First-principles data

r2SCAN predicts that Ti substituting for Si at the (131) twin boundary in C54 TiSi₂ (1.37 solute atoms per square nanometre, a-axis shortest, c-axis longest) (remark: not checked against measurements) has a segregation energy from the same sort of site in bulk TiSi2 (negative if bound) (most stable site) of -0.99 eV.